According to DFT-r2SCAN, RbScGeCl6 [P312] (-0.75% biaxial strain in the (10-10) plane) has a strain energy of 0.172 meV atom⁻¹ and a mean biaxial stress (tension positive) of -0.121 GPa.
At the DFT-PBEsol level, orthorhombic ruthenium diboride ((100) biaxial strain, ε = +1%) shows a density of states within about 0.2 eV of the Fermi energy of 0.206 states/eV per atom, a strain energy of 3.677 meV atom⁻¹ and a mean biaxial stress (tension positive) of 6.735 GPa.
At the DFT-PBEsol level, rutile-type ZrO2 [P42/mnm] shows a G_Hill of 94.86 GPa, an E_VRH of 247.6 GPa, a C11 of 255.3 GPa, a C12 of 183.6 GPa, a C13 of 150.8 GPa and a C33 of 461.1 GPa. As measured, ZrO2 (monoclinic, P21/c) has a shear modulus of 96 GPa (polycrystal, 298 K). As measured, ZrO2 (phase not stated) has a Young's modulus of 200 GPa (ceramic, in tension).
According to SevenNet-l3i5 (machine-learned potential), BaN2O8Zr [P-3m1] has a lowest optical phonon frequency at Γ (imaginary shown as negative) of -120.2 cm⁻¹.
At the HISS level, NaCl-type cadmium sulfide ((110) biaxial strain, ε = -0.5%) shows a calculated direct gap E_g,dir of 3.490 eV, a strain energy of 0.469 meV atom⁻¹ and a mean biaxial stress (tension positive) of -0.753 GPa. In experiments on unstrained CdS (P63mc), the band gap is 2.42 eV (bulk).
At the DFT-r2SCAN level, Ag5Pt [P-6m2] shows a basal-plane ρ_e-ph at 300 K of 2.273 uOhm cm, a phonon-limited resistivity along the c axis at 300 K of 4.665 uOhm cm, a λ_ep of 0.178 and an electronic mean free path ℓ at 300 K of 39.65 nm.
According to SCAN, BaO10Si2Sr5 [Fmm2] ((001) biaxial strain, ε = -3.6%) has a calculated band gap E_g of 4.28 eV.
At the DFT-HSE06 level, Cd2Ir3Sr6Zn [Cm] shows an average volume per atom of 35.2 Å³ per atom.